Calculated properties

Formula  Space group  Theory  Result
stannite Cu₂CdSiTe₄  I4̄2m, #121  r²SCAN  shear modulus (Hill average) 24.04 GPa; Young's modulus (Hill average) 63.79 GPa; elastic constant C11 87.61 GPa; elastic constant C12 56.34 GPa; elastic constant C13 49.90 GPa
In₃AlAs₃Sb  Pm, #6  PET-MAD-S 1.6 (machine-learned potential)  shear modulus (Hill average) 25.25 GPa; Young's modulus (Hill average) 65.52 GPa; Poisson's ratio (Hill average) 0.298; Vickers hardness (empirical estimate) 3.812 GPa; longitudinal speed of sound in a polycrystal 4.095 km/s; transverse speed of sound in a polycrystal 2.197 km/s